MgCuZn2 (space group I4/mmm, tetragonal) by WC => density of states within about 0.2 eV of the Fermi level 0.245 states/eV per atom, mean Fermi velocity 10.64 10⁵ m/s
zincblende magnesium telluride, (111)-plane biaxial strain: -3%, cell clamped out of plane by PBEsol => energy relative to the unstrained cell 16.58 meV/atom, mean in-plane stress, positive in tension -2.810 GPa
Mg4SSe2Te (space group P-4m2) by MN12-SX => theoretical band gap 2.82 eV
LiYTe2 (space group R3m, rhombohedral) by r²SCAN+D3(BJ) => hole mass (harmonic mean over directions) 1.037 m_e
MgScNiCu (space group F-43m) by LDA => volume 14.4 Å³ per atom
Sr3AsFBr2 (space group P4/mmm) by HSE06 => theoretical smallest direct gap 2.352 eV, hole mass (harmonic mean over directions) 0.430 m_e, shear modulus (Hill average) 21.42 GPa, Young's modulus (Hill average) 52.73 GPa, elastic constant C11 80.72 GPa, elastic constant C12 12.73 GPa
Mg2PbGeP4 (space group I-4) by r2SCAN (remark: without LO-TO splitting) => highest zone-center phonon 379 cm⁻¹
BaPdCdGa (space group R3m, rhombohedral) by PBEsol => volume 25.5 Å³ per atom